Computed values

Compound & Symmetry & Case & Method & Remark & Result \\
\hline
substitutional Pd at the Ir site 0.6 Å below the Si-terminated IrSi(011) surface & - & axes b < a < c & r2SCAN+rVV10 on rescaled rev-vdW-DF2 geometries & the same calculation in rev-vdW-DF2 missed its lab check on pure metals & substitution energy (Pd taken from solid Pd, Ir returned to solid Ir) -0.18 eV; segregation energy (from the like site 3.5 Å deep, negative if this site is favored) -0.14 eV \\
In dangling bond (backed by two P and one O) with Si in place of the In near the interface of HfO2 on In-terminated InP(001) & - & 1.0 Å into the InP from interface 2, the lower cation-terminated (001) face of InP against HfO2 & HSE & one site in one model; one charge is only metastable; this method missed its lab check & transition level above valence band of InP (+2/0) 1.65 eV \\
isolated lead adatom on the clean (0001) face of alpha-phase Al2O3 & - & - & rev-vdW-DF2 & the same calculation in r2SCAN+rVV10 missed its lab check on metal adatoms & adsorption energy from the free atom (negative if bound) -1.805 eV \\
cubic NbC & Fm-3m & O hopping between interstitial positions, at rest O takes a site of C and pushes that atom out, under 1 bar of O2, as if the solution stayed dilute and no compound formed & r2SCAN+rVV10 + harmonic transition-state theory on rescaled r2SCAN geometries and vibrations & not checked against measurements; the defect's cell may have distorted, which slightly raises its energy; reaching this path from the most stable site may cost more & log10 of the permeability in atoms/(m s) (100 °C) -17.9; log10 of the permeability in atoms/(m s) (400 °C) -2.0; log10 of the permeability in atoms/(m s) (800 °C) 5.5 \\
low-density non-crystalline InGaZnO4 (mass density 5.24 g/cm³) & - & O atom (bonded to 1 Ga and 2 Zn; 3.15 Å from the defect) at an O vacancy with one H 2.8 Å away (charge -1; as H on metal; the missing O was bonded to 2 Ga and 2 Zn; the metals nearest to the vacant site are Ga at 1.5 Å, Ga at 1.6 Å, Zn at 2.5 Å, Zn at 2.8 Å and Ga at 3.6 Å) & r²SCAN & not checked against measurements; a learned potential made the glass; metals trap two of the electrons, and in HSE06 such forms are almost never as stable as charge +1; without the cell's charged background, about 0.2 eV higher per unit of positive charge; with the core hole its sign may differ & initial-state O 1s binding-energy shift (relative to its element's mean in the defect-free film) -0.69 eV; initial-state O 1s binding-energy shift (relative to the same atom without the defect) -0.18 eV \\
(Mg, Hf)-codoped w-AlN with Mg on 16.7% and Hf on 16.7% of cation sites & - & (0001) film at -3% biaxial strain, one quasi-random Al32Mg8Hf8N48 cell, lowest unconstrained path found for polarization reversal in 48 formula units & HSE06 on r2SCAN+rVV10 geometries & - & theoretical band gap (at the transition state) 3.32 eV \\
reactant complex for gas-phase oxidative addition of CH3OH to IrH(PF3)3 to give IrH2(CH3O)(PF3)3 & - & singlet & ωB97X-D3(BJ) & - & entropy at 298 K and 1 bar relative to the separated reactants -164.5 J/(mol K); total Hirshfeld charge on the first reactant's atoms -0.18 e \\
orthorhombic CdPt2Ca2 & Immm & - & r2SCAN with spin–orbit coupling & not checked against measurements & ballistic conductance per area (across the (111) plane) 0.506 ×10¹⁵ S/m²; ballistic conductance per area (mean over all planes) 0.467 ×10¹⁵ S/m² \\
[Co(C2H3O2)(H2O)5]²⁺ + C2H3O2⁻ = [Co(C2H3O2)2(H2O)4]⁺ + H2O (aqueous) & - & ligand, in any protonation state: acetate & DLPNO-CCSD(T)/CBS//B3LYP-D4 plus ωB97M-V/SMD solvation with no outer waters & the same calculation in ωB97M-V/SMD missed its lab check; the method's mean absolute error on like measurements is 9.5 log units & log10 of the binding constant at 25 °C 13.3 \\
gaseous InCl2(dmp) & - & name: dichloro(3-dimethylaminopropyl)indium & binary-encounter-Bethe (BEB) theory on G0W0 levels//ωB97X-D3(BJ) & this method missed its lab check & peak total electron-impact ionization cross section 27.5 Å² \\
tetragonal (P42/nmc) ZrO2 with Sc on 12.5% of the cation sites and compensating vacancies on 3.12% of the O sites & - & clamped to the polar phase's (001) plane at 0% biaxial strain, in its own lowest orientation, one quasi-random Zr28Sc4O62 cell & r2SCAN+rVV10 & this method missed its lab check & energy relative to the polar Pca21 film -6.9 meV per formula unit \\
intermediate local minimum on the PES of the gas-phase insertion TiBr4 + GeH2 → Ti(GeH2Br)Br3 & - & singlet, with both the old and the new bonds, off the path & ωB97M-V//ωB97X-D3(BJ) & not checked against measurements & enthalpy at 298 K relative to the separated reactants -100.7 kJ/mol \\
amorphous SiO2 surface carrying 4.1 × 10¹⁴ OH/cm² & - & band of the symmetric C-H stretch of CH2 bonded to two C (2 modes per cell) at the reacting site after the step O-H* + SiMe3(NC4H8) → O-SiMe2(NC4H8)* + CH4, 1.5 nm² cell & r2SCAN+rVV10 & such values missed their lab check in r2SCAN+rVV10; one small patch, and a learned potential made the glass; the product may have lower forms & harmonic wavenumber (intensity-weighted mean) 3027 cm-1; anharmonic wavenumber (Morse estimate) 2899 cm-1; harmonic wavenumber with D in place of H 2208 cm-1 \\
V_C near the interface of SiO2 on polar 4H-SiC surfaces (interface model 3) & - & 3.2 Å into the 4H-SiC from interface 2, the C face, (000-1), of 4H-SiC against SiO2, at a site bonded to 4 Si, Fermi level at the VBM of 4H-SiC, against graphite & HISS & one site in one model; the carrier is trapped on other atoms nearby; involves a charge that breaks a bond of the interface's own; not checked against measurements & formation energy (charge -1) 7.95 eV; formation energy (charge -2) 10.92 eV \\
otherwise Cl-terminated Ge(001)-(2×1) & - & reaction Ge2H6(g) → Ge2H5* + H* (dissociative adsorption) at the two atoms of one dimer (bare Ge and bare Ge), 2.56 nm² cell & r2SCAN+rVV10 & - & Ge-Ge distance at the transition state (a bond that the reaction forms) 3.10 Å; H-Ge distance at the transition state (a bond that the reaction forms) 1.62 Å; Ge-H distance at the transition state (a bond that the reaction breaks) 1.97 Å; lower bound on the transition state's imaginary frequency 203 cm-1 \\
cubic ordered Ga0.875Al0.125As & F-43m & Sb substitutional on Al (Sb_Al), an ordered alloy & r²SCAN & - & distance from the Sb atom to its nearest neighbour, As (charge 0) 2.69 Å; displacement of the Sb atom from the lattice site (charge 0) 0.50 Å \\
NiSi2 & Fm-3m & Y on Si's site & optB86b-vdW on r2SCAN geometries & not checked against measurements & solution energy (against bulk Y and bulk Si) 0.64 eV \\
dissociation of adsorbed SiF3 into adsorbed SiF2 and F on the Co/Si-terminated CoSi2(110) surface & - & - & RPBE//rev-vdW-DF2 & not checked against measurements & reaction energy (each species adsorbed separately) 0.44 eV \\
aqueous wet-etch step in which HF breaks the Si-Br bond of Si(SiH3)3-Br (a cluster model for silicon previously etched with a halogen) & - & 3 further explicit waters, etchant at 1 mol/L, associative path & ωB97M-V/C-PCM//B3LYP-D4 & this method missed its lab check & Gibbs energy barrier at 25 °C (largest rise from the reactants or any minimum reached first) 39.0 kJ/mol; log10 of the Eyring rate per bond in s⁻¹ (25 °C, 1 mol/L of etchant) 6.0 \\
Al(CH3)3 adsorbed on Al/Ni-terminated NiAl(110) precovered with 3.0 (EtCp) per nm² & - & 1.64 nm² cell & rev-vdW-DF2 & this method missed its lab check on clean surfaces; it may split as it lands; the clean surface's cell may differ in width; it binds differently on the clean surface & change in adsorption energy from the clean surface (positive if weaker) 0.10 eV \\
bare TiO2 anatase (101) surface & - & surface Ti atom (bonded to 5 O, and to F of the adsorbate; 0.7 Å below the adsorbate-free surface's top heavy atom; one of 2 alike) beside intact adsorbed ClF3, coverage 0.86 per nm² & r2SCAN ΔSCF on r2SCAN+rVV10 geometries & its lab check passed, but had no case like this; its calibration, in a metal, may not carry over; at best metastable, as a reacted form is lower; less sure for a transition metal in a compound & core-level Ti 2p3/2 binding energy (from the vacuum level of the adsorbate-free surface, calibrated to one measured line) 463.40 eV \\
reaction AlH(CH3)2* → AlH(CH3)* + CH3* on Al-terminated RuAl(100) precovered with 2.5 (EtCp) per nm² & - & 1.61 nm² cell & rev-vdW-DF2 & this method missed its lab check on clean surfaces' barriers; the barrier may be too high, as the path starts above the reactants' lowest state; the layer rearranges into a higher form than its reference, and a lower one may exist; the search may have missed a lower arrangement of the layer; the barrier may be too low, as DFT didn't follow the whole path; the clean surface's cell may differ in width & energy of the transition state less that on the clean surface, both relative to the gas 1.67 eV \\
GaN & - & Mn-S pair (Mn_Ga–S_N), net spin 3 μB at charge +2 and 4 μB at charge +1 & HSE & the pair isn't bound at some charges; such barriers missed their lab check, and real ones can be far lower & Marcus capture barrier (electron capture at charge +2) 2.37 eV; classical capture barrier from the configuration-coordinate curves (hole capture at charge +1) 0.03 eV; Marcus capture barrier (hole capture at charge +1) 0.03 eV \\
the gas-phase ligand exchange PtH(CH3)2Cp + SiH4 → PtH2(CH3)Cp + SiH3CH3 & - & - & ωB97X-D3(BJ) & - & reaction entropy at 298 K and 1 bar 8.7 J/(mol K); zero-point contribution to the reaction enthalpy 3.0 kJ/mol \\
hydroxylated bixbyite In2O3(111), with 3.4 bridging OH per nm² & - & C atom (in C6H18N3Ti; bonded to 3 H and N; one of 6 alike) of the adsorbed product of the step O-H* + Ti(NMe2)4 → O-Ti(NMe2)3* + HNMe2, coverage 0.56 per nm² & PBEsol ΔSCF on r2SCAN+rVV10 geometries & not checked against measurements; the product may have lower forms & core-level C 1s binding-energy shift (relative to C bonded to 3 H and N in gaseous Ti(NMe2)4, a mean over 8 such atoms) -1.05 eV \\
Si & - & Au-Li pair (Au_Si–Li_i), charge +1, spin 3/2, about C3v symmetry, nucleus: Au with 4 Si at 2.42 to 2.47 Å and 1 Li at 2.47 Å, part of the defect and with the most spin & HSE & transition-metal guests' couplings missed their lab check; the ground state is unsure; the orbital term is left out, and may be large & isotropic ¹⁹⁷Au hyperfine coupling a -28.8 MHz; axial ¹⁹⁷Au hyperfine coupling b (A∥ = a + 2b) 0.52 MHz \\
rutile SnO2 & P42/mnm & Al substitutional on Sn (Al_Sn), net spin 1 μB at charge 0 and 0 μB at charge -1 & r²SCAN & from an extrapolated curve; such values missed their lab check & relaxation energy (charge 0, from the geometry of charge -1) 0.34 eV; Huang Rhys factor (charge 0, from the geometry of charge -1) 5.9 \\
the aqueous oxidation of the Si-Si bond of Si(NH2)3-SiH3 (a cluster model of silicon-rich nitride) by peracetic acid & - & 3 further explicit waters, etchant at 1 mol/L, multistep oxidation & ωB97M-V/SMD//B3LYP-D4 & this method missed its lab check & electronic energy of the reactant complex relative to the separated reactants -47.1 kJ/mol; electronic energy of the first transition state relative to the separated reactants (Si-O forms) -33.0 kJ/mol; electronic energy of the intermediate relative to the separated reactants (adduct) -97.1 kJ/mol; electronic energy of the second transition state relative to the separated reactants (2 Si-O bonds form, Si-Si breaks and O-O breaks) -66.4 kJ/mol; electronic energy of the product complex relative to the separated reactants -694.0 kJ/mol \\
NbSi2 & P6222 & Ag migration by the vacancy mechanism, on Nb's site, paired with a vacancy of Nb & r²SCAN & not checked against measurements & solute-vacancy binding energy (positive if they attract) 0.19 eV \\
non-crystalline ZrSiO4 & - & one Kr atom, at one cell's lowest site, centred 2.37 Å from the nearest atom of the undisturbed glass, closest contact Kr to O 2.79 Å & r2SCAN+rVV10 & not checked against measurements; a learned potential made the glass & solution energy (from the free gas, negative if bound) 0.55 eV; zero-point correction to the solution energy 0.02 eV \\
AlN(10-10) with one NH2 adsorbed at each top-layer Al site and one H at each top-layer N site & - & C atom (bonded to 3 H and Al; C-Al 2.00 Å; one of 2 alike) of intact adsorbed AlMe3, coverage 1.08 per nm² & r2SCAN ΔSCF on r2SCAN+rVV10 geometries & its lab check passed, but had no case like this & core-level C 1s binding energy (from the vacuum level of the adsorbate-free surface, calibrated to one measured line) 287.21 eV \\
aminated monoclinic HfO2(001), with 3.8 bridging NH2 and 3.8 bridging OH per nm² & - & O atom (bonded to C) of intact adsorbed CO, coverage 0.95 per nm² & r2SCAN ΔSCF on r2SCAN+rVV10 geometries & its lab check passed, but had no case like this; the surface is metastable, as it has a lower form & initial-state part of the O 1s shift (relative to the substrate's own line) 3.93 eV \\